Crystal, Functional, Remark, Result
amorphous As17Se83, r2SCAN with HSE06's shift, "a learned potential made the glass; this method failed a lab check: Tauc gap, between like materials", calculated Tauc gap 1.51 eV
a-Ge10Sb10Te58Se22, r2SCAN with HSE06's shift, "a learned potential made the glass; this method failed a lab check: Tauc gap, between like materials", calculated Tauc gap 0.670 eV
amorphous 30.7Al2O3–31.4SiO2–27.5HfO2–10.5ZrO2 (mol%), r2SCAN with HSE06's shift, a learned potential made the glass, calculated Tauc gap 5.67 eV; refractive index at a wavelength of 633 nm 1.780
a-Ge23Sb22In6Se49, r2SCAN with HSE06's shift, "a learned potential made the glass; this method failed a lab check: Tauc gap, between like materials", calculated Tauc gap 0.768 eV
amorphous 89Ta2O5–11La2O3 (mol%), r2SCAN with HSE06's shift, a learned potential made the glass, calculated Tauc gap 4.71 eV; refractive index at a wavelength of 633 nm 2.066
a-Al0.69Si0.31O1.183N0.315, r2SCAN with HSE06's shift, a learned potential made the glass, calculated Tauc gap 5.33 eV; refractive index at a wavelength of 633 nm 1.726
amorphous 78.1SnO2–15SiO2–7In2O3 (mol%), r2SCAN with HSE06's shift, a learned potential made the glass, calculated Tauc gap 2.52 eV; refractive index at a wavelength of 633 nm 2.004
amorphous 40.8Al2O3–47.9SiO2–11.3TiO2 (mol%), r2SCAN with HSE06's shift, a learned potential made the glass, calculated Tauc gap 4.44 eV; refractive index at a wavelength of 633 nm 1.672
amorphous Zr61Al31Hf8 oxide, r2SCAN with HSE06's shift, a learned potential made the glass, calculated Tauc gap 5.22 eV; refractive index at a wavelength of 633 nm 2.066
amorphous Ge42As28Se30, r2SCAN with HSE06's shift, "a learned potential made the glass; this method failed a lab check: Tauc gap, between like materials", calculated Tauc gap 0.758 eV
amorphous 43.9B2O3–31.7SiO2–24.5CaO (mol%), r2SCAN with HSE06's shift, a learned potential made the glass, calculated Tauc gap 7.19 eV; refractive index at a wavelength of 633 nm 1.540
amorphous 93TiO2–7Nb2O5 (mol%), r2SCAN with HSE06's shift, a learned potential made the glass, calculated Tauc gap 4.03 eV; refractive index at a wavelength of 633 nm 2.417